| Compound | Space group | Functional | Remark | Mean electron effective mass [m_e] |
|---|---|---|---|---|
| ordered BaAl0.5In1.5Se2Te2 | Pm | PBEsol | doubtful | 0.36 |
| ordered Cs0.5Rb0.5I0.75Br0.25 | Cm | r²SCAN | - | 0.37 |